Computed values

| Compound | Symmetry | Case | Theory | Remark | Result |
|---|---|---|---|---|---|
| H₂O(a) → OH(a) + H(a) on the Al-terminated (101̄1) face of Ni₂Al₃ | - | - | rev-vdW-DF2 | not checked against measurements | reaction energy for separately adsorbed reactants and products -1.53 eV |
| α-Al₂O₃(0001), hydroxylated, 15.3 bridging OH groups/nm² | - | reaction W(CO)6 → W(CO)5* + CO (neutral ligand's displacement), cell cross-section 1.37 nm² parallel to the surface | transition-state theory on rev-vdW-DF2//r2SCAN+rVV10 | not checked against measurements; a lower path may exist | log10 of the rate coefficient in s⁻¹ for crossing the barrier out of the adsorbed state at 300 °C -1.2; log10 of the rate coefficient in s⁻¹ for crossing the barrier out of the adsorbed state at 400 °C 0.9 |
| vertically stacked bilayer of ZrSSe over HfSe₂ (ZrSSe ordered S-Zr-Se from below) in AbC CbA stacking | - | stacking notation starts at the bottom, capitals mark anions, common in-plane lattice imposed on the layers | r2SCAN+rVV10 | not checked against measurements | stacking energy with respect to AbC AcB 63.36 meV per unit cell; vdW gap d_vdW (atomic plane to atomic plane) 3.645 Å; out-of-plane potential difference (top minus bottom, in vacuum) -112.3 mV |
| Si(100)-(2×1), with one OH and one H on each dimer, and every OH on the same side of the row | - | In atom (bonded to 3 Cl, and to O of the surface) of intact adsorbed InCl3, coverage 0.85 per nm² | PBEsol ΔSCF on r2SCAN+rVV10 geometries | its lab check passed, but had no case like this; the surface is metastable, as it has a lower form; its calibration, in a metal, may not carry over; less sure, as electrons probably drifted into a level that the hole pulls down | In 3d5/2 core ionization energy (relative to the vacuum level of the surface with no adsorbate, calibrated using one experimental peak) 450.27 eV |
| Si2N2O | Cmc21 | N on O's site next to interstitial H, in its lowest form at each charge | HSE06 hybrid DFT | the pair may not be bound; not checked against measurements | ΔE_f (q = -2, E_F = E_VBM) at a hydrostatic volume change ΔV/V_0 = -1.5% 151 meV; ΔE_f (q = -2, E_F = E_VBM) at a hydrostatic volume change ΔV/V_0 = +1.5% -138 meV; formation enthalpy change of the defect in charge state -2 with -2% equibiaxial strain in the (001) plane, Fermi energy at the valence-band edge 488 meV; formation enthalpy change of the defect in charge state -2 with +2% equibiaxial strain in the (001) plane, Fermi energy at the valence-band edge -413 meV; formation energy relative to the unstrained crystal at -1% strain under [100] uniaxial stress, charge -2, Fermi energy at the valence band edge 172 meV; formation energy relative to the unstrained crystal at +1% strain under [100] uniaxial stress, charge -2, Fermi energy at the valence band edge -179 meV |
| a-In–Ga–Zn–O with cation ratio In:Ga:Zn = 4:2:3 | - | O atom (bonded to 1 In, 1 Ga and 1 Zn; 2.93 Å from the defect) at an O vacancy with one H 2.7 Å away (charge -1; as H on metal; the missing O was bonded to 1 In, 1 Ga and 1 Zn; the metals nearest to the vacant site are Zn at 1.8 Å, In at 1.8 Å, In at 2.8 Å, In at 2.9 Å and Ga at 3.1 Å) | LAK on r2SCAN geometries | such values missed their lab check; a learned potential made the glass; metals trap two of the electrons, and in HSE06 such forms are almost never as stable as charge +1 | ¹⁷O NMR quadrupolar coupling parameter C_Q 5.58 MHz |
| shorted metal-ferroelectric-metal structure of Pca2_1 Hf₀.₅Zr₀.₅O₂(001) with W(110) as top and bottom electrodes | - | 8 cation planes thick, ordered alloy, bcc W strained to fit the film, single domain, polarization counted from cubic fluorite, with Sn in place of all the outermost cations at its top interface, polarized away from the top interface | LDA on r2SCAN+rVV10 geometries | not checked against measurements; an interface reacted | electron barrier shift ΔΦ_e at the upper interface (nonstoichiometric minus stoichiometric) 0.80 eV |
| HfB2 | P6/mmm | dissolved Co, rich limits set by the pure elements or spontaneous vacancies, ignoring other compounds | RPBE on r2SCAN geometries | not checked against measurements; may not be converged with the cell's size; this route is in doubt | equilibrium E_a for interstitial diffusion from the ground-state site, Hf-rich 7.03 eV; equilibrium E_a for interstitial diffusion from the ground-state site, B-rich 6.87 eV |
| the aqueous cleavage of the Si-N bond of SiF3-NHSiH3 (a cluster model of silicon nitride) by H3PO4 | - | no further explicit waters, etchant at 1 mol/L, associative path | PBE0-D3(BJ)/SMD//B3LYP-D4 | this method missed its lab check | Gibbs free energy of the reactant complex relative to the separated reactants at 25 °C 19.9 kJ mol⁻¹; G_rel of the 1st intermediate (adduct, T = 25 °C, referenced to separated reactants) 19.7 kJ mol⁻¹; Gibbs energy ΔG of transition state 2 (transfer of hydrogen) relative to the infinitely separated reactants at 25 °C 23.7 kJ mol⁻¹; G(INT2, adduct) − G(separated reactants) at 25 °C -12.3 kJ mol⁻¹; G_rel of the 3rd TS (Si–N bond scission with H transfer, T = 25 °C, zero at isolated reactants) 22.7 kJ mol⁻¹; relative Gibbs energy of the post-reaction complex (25 °C, separated reactants as zero) -26.9 kJ mol⁻¹ |
| N on O's site with added H near the interface of amorphous Al2O3 on amorphous In3GaZn2O8 | - | 0.1 Å into the amorphous In3GaZn2O8 from interface 1 | HISS | one site in one model; includes a wider rearrangement of the stack; an unsure charge correction; its depth differs with its charge; the passivant doesn't stay bonded at the defect; not checked against measurements | hydrogen binding energy (positive when bound, relative to the free atom) for a charge-conserving reaction at q = +4 2.95 eV; hydrogen binding energy (positive when bound, relative to the free atom) for a charge-conserving reaction at q = +3 1.79 eV; energy gain on capture of a free H atom (positive if bound), Fermi level at the centre of the a-In₃GaZn₂O₈ gap 3.72 eV |
| MoO₂Br₂(ads) → MoO₂Br(ads) + Br(ads) on Mo₃Si(110) (Si termination, Mo precoverage 17.7 nm⁻²) | - | 1.35 nm² of surface per periodic cell | r2SCAN+rVV10//rev-vdW-DF2 | the same calculation in rev-vdW-DF2 missed its lab check on clean surfaces' barriers | apparent activation barrier, referenced to the gas-phase reactant -8.24 eV |
| vapor-phase ligand metathesis of NbI₅ with SiCl₄ giving NbClI₄ and SiCl₃I | - | - | r2SCAN-D4//ωB97X-D3(BJ) | not checked against measurements | activation enthalpy at 298 K relative to the separated reactants on the singlet surface 103.7 kJ mol⁻¹ |
| gaseous Fe(C8H13O3)3 (C8H13O3 has SMILES CC([O-])=CC(=O)OC(C)(C)C) | - | derived from the crystal (space group P21/c, 4 formula units per primitive cell) | r2SCAN on an unrelaxed geometry taken from a crystal | - | E[S = 3/2] − E[S = 5/2] 97 kJ mol⁻¹; E[S = 1/2] − E[S = 5/2] 101 kJ mol⁻¹ |
| a-GaZnO (Ga:Zn = 2:1) | - | Ga atom (bonded to 4 O at 1.80 to 1.91 Å), quenched structure 4, no defects | HSE06 on r2SCAN geometries | such values missed their lab check; a learned potential made the glass | ⁷¹Ga quadrupole coupling C_Q (eQV_zz/h) 17.9 MHz |
| a-In–Ga–Zn–O with cation ratio In:Ga:Zn = 3:1:1 | - | O atom (bonded to 2 In and 2 Ga; to 2 In and 1 Ga without the defect; 3.44 Å from the defect) at an O vacancy with one H 3.9 Å away (charge -1; as H on metal; the missing O was bonded to 2 In and 1 Zn; the metals nearest to the vacant site are Ga at 1.1 Å, Zn at 1.8 Å, Zn at 2.0 Å, In at 3.3 Å and Zn at 3.4 Å) | LAK on r2SCAN geometries | such values missed their lab check; a learned potential made the glass; it may ionize in a larger cell; metals trap two of the electrons, and in HSE06 such forms are almost never as stable as charge +1 | ¹⁷O NMR quadrupolar coupling parameter C_Q 2.29 MHz |
| 4H-CSi | - | H in an interstitial position next to Ti on the Si site, 4H polytype, charge 0, spin 1/2, on the quasi-cubic site of Si, about Cs symmetry, nucleus: C with 3 Si at 1.84 Å and 1 Ti at 2.09 Å, 2.09 Å from the atom with the most spin | r2SCAN on HSE06 geometries | this charge is never the stable one; in a test radical the isotropic part was over 25% off the all-electron value | isotropic ¹³C hyperfine coupling constant -5.05 MHz; dipolar part of the ¹³C hyperfine interaction, (A∥ − A_iso)/2 2.55 MHz |
| interstitial O at the Σ5 (310)[001] symmetric tilt grain boundary in θ-CuAl2 | - | GB solute coverage = 2.2 atoms nm⁻² | r2SCAN + Landauer transport | this method missed its lab check on pure metals' clean boundaries; may include another fault beside the boundary; may not be converged | ΔRA relative to the clean boundary 0.273 fΩ m²; AR 0.775 fΩ m²; ⟨R⟩, average electron reflection probability 41.7 %; G/A (Landauer) 0.5383 ×10¹⁵ S/m² |
| clean GaP(110) surface | - | etch step CH2F2(g) → CH2F (on 1 P) + F (on 1 Ga) (CH2F2 breaking its C-F bond), simulation cell with a 1.25 nm² cross-section parallel to the surface | rev-vdW-DF2//r2SCAN+rVV10 | not checked against measurements | E_ads before reaction (negative = bound) -0.30 eV; reaction energy relative to the separated reactants -1.18 eV |
| reaction AlH(CH3)2* → AlH(CH3)* + CH3* on Al/Ni-terminated NiAl(110) precovered with 2.4 dmap per nm² | - | 1.64 nm² cell, dmap: 1-dimethylamino-2-propoxide | r2SCAN+rVV10//rev-vdW-DF2 | the same calculation in rev-vdW-DF2 missed its lab check on clean surfaces' barriers; the layer has a lower arrangement that the search missed; it binds differently on the clean surface; the clean surface's cell may differ in width | change in transition-state energy from the clean surface, with both energies relative to the gas 0.59 eV |
| Li-doped Cu Σ5 (310)[001] symmetric tilt grain boundary (fcc) | - | solute on the Cu site 1.6 Å away from the interface plane, boundary area of 0.81 nm² per solute atom | r2SCAN meta-GGA | this method missed its lab check | segregation energy relative to a substitutional site in bulk Cu (negative = favorable segregation) -0.13 eV |
| CdTe | No. 216 | under uniaxial compression along [111], all other stress components relaxed | r2SCAN meta-GGA | - | interatomic distance of the most elongated Cd-Te neighbor pair at 10% strain in compression 2.827 Å; interatomic distance of the most elongated Cd-Te neighbor pair at 12% strain in compression 2.828 Å; interatomic distance of the most elongated Cd-Te neighbor pair at 14% strain in compression 2.831 Å; interatomic distance of the most elongated Cd-Te neighbor pair at 16% strain in compression 2.835 Å; interatomic distance of the most elongated Cd-Te neighbor pair at 18% strain in compression 2.840 Å; interatomic distance of the most elongated Cd-Te neighbor pair at 20% strain in compression 2.847 Å |
| amorphous In-Ga-Zn oxide (In:Ga:Zn = 1:4:1) | - | O atom (bonded to 2 Ga and 1 Zn; 2.76 Å from the defect) at interstitial H (charge -1; as a hydroxyl; nearest metals Ga at 2.5 Å, Zn at 2.5 Å, Ga at 2.5 Å, Ga at 2.5 Å and Ga at 2.7 Å) | LAK on r2SCAN geometries | such values missed their lab check; a learned potential made the glass; metals trap two of the electrons, and in HSE06 such forms are almost never as stable as charge +1; includes a lasting rearrangement of the glass | ¹⁷O NMR quadrupolar coupling parameter C_Q 4.33 MHz |
| rocksalt MgO | - | Na on the Mg site next to Li on the Mg site, charge -1, spin 1/2, about Cs symmetry, nucleus: O with 4 Mg at 2.00 to 2.05 Å, 1 Li at 2.11 Å and 1 Na at 2.20 Å, 3.27 Å from the atom with the most spin | DD-PBE0 on HSE06 geometries | HSE06, which gave the structure, may spread the hole too far | isotropic ¹⁷O HFCC -3.41 MHz; ¹⁷O anisotropic hfi parameter (A∥ − a)/2 -4.53 MHz; ¹⁷O C_Q 0.91 MHz; net unpaired spin inside the atomic Voronoi polyhedron 0.025 electrons |
| interstitial C near the interface of Al2O3 on 4H-SiC(0001) | - | 0.7 Å into the amorphous Al2O3 from interface 1, the Si face, (0001), of 4H-SiC against Al2O3, bonded to 1 C + 3 Si at charge +2, bonded to 4 Si at charge -2 | HSE06 hybrid DFT | one site in one model; its depth differs with its charge | M_tot (spin) for charge state +2 0.00 μ_B; shortest bond distance from the C atom, to a neighboring C, charge state +2 1.629 Å; IAO charge of the C atom, charge state +2 -0.79 e |